{"formula": "ScZr₂Pt", "sg": "No. 71", "xc": "DFT (r2SCAN)", "magnetic moment [μB/atom]": 0.00}
{"formula": "Mn₂Al", "sg": "No. 63", "xc": "DFT (r2SCAN)", "magnetic moment [μB/atom]": 0.14}
{"formula": "MnRuPt₆", "sg": "No. 12", "xc": "DFT (r2SCAN)", "magnetic moment [μB/atom]": 0.00}
{"formula": "PbOsF₇", "sg": "No. 2", "xc": "r2SCAN+rVV10", "magnetic moment [μB/atom]": 0.00}
{"formula": "Pt₂VGe", "sg": "No. 51", "xc": "DFT (r2SCAN)", "magnetic moment [μB/atom]": 0.00}
{"formula": "LuPa₂O₆", "sg": "No. 71", "xc": "DFT (r2SCAN)", "magnetic moment [μB/atom]": 0.11}
{"formula": "Ta₂Cr₄Zn₃C₃", "sg": "No. 15", "xc": "DFT (r2SCAN)", "magnetic moment [μB/atom]": 0.00}
{"formula": "Ba₈Ag₂AuN", "sg": "No. 10", "xc": "DFT (r2SCAN)", "magnetic moment [μB/atom]": 0.05}
{"formula": "LiCuP3O9", "sg": "P-1", "xc": "DFT (r2SCAN)", "magnetic moment [μB/atom]": 0.07}
{"formula": "Rb4CrSe4", "sg": "P42/nmc", "xc": "r2SCAN+rVV10", "magnetic moment [μB/atom]": 0.22}
{"formula": "Rb₄KNp₃O₁₂", "sg": "No. 229", "xc": "DFT (r2SCAN)", "magnetic moment [μB/atom]": 0.00}
{"formula": "BaAgAmS₃", "sg": "No. 12", "xc": "r2SCAN+rVV10", "magnetic moment [μB/atom]": 1.00}
{"formula": "CoPt₅Zn₄", "sg": "No. 123", "xc": "DFT (r2SCAN)", "magnetic moment [μB/atom]": 0.25}
{"formula": "NiRhIr₂", "sg": "No. 25", "xc": "DFT (r2SCAN)", "magnetic moment [μB/atom]": 0.00}
{"formula": "Eu₃V₂O₃S₄", "sg": "No. 173", "xc": "DFT (r2SCAN)", "magnetic moment [μB/atom]": 0.57}
{"formula": "Sc₂NbFe₉", "sg": "No. 166", "xc": "DFT (r2SCAN)", "magnetic moment [μB/atom]": 1.50}
{"formula": "Mn₂FePt₅", "sg": "No. 65", "xc": "DFT (r2SCAN)", "magnetic moment [μB/atom]": 0.57}
{"formula": "Y₂CoRh", "sg": "No. 123", "xc": "DFT (r2SCAN)", "magnetic moment [μB/atom]": 0.09}
{"formula": "Ti₄Ni₁₅Pd", "sg": "No. 123", "xc": "DFT (r2SCAN)", "magnetic moment [μB/atom]": 0.10}
{"formula": "Cs₃NaOs₂O₉", "sg": "No. 194", "xc": "DFT (r2SCAN)", "magnetic moment [μB/atom]": 0.00}
{"formula": "Sc₅Si₃", "sg": "No. 140", "xc": "DFT (r2SCAN)", "magnetic moment [μB/atom]": 0.24}
{"formula": "V₅MoCr₆", "sg": "No. 65", "xc": "DFT (r2SCAN)", "magnetic moment [μB/atom]": 0.28}
{"formula": "La₂CrIr₃P₄", "sg": "No. 115", "xc": "DFT (r2SCAN)", "magnetic moment [μB/atom]": 0.00}
{"formula": "Ag₅Sc₂Cl₁₂", "sg": "No. 12", "xc": "r2SCAN+rVV10", "magnetic moment [μB/atom]": 0.00}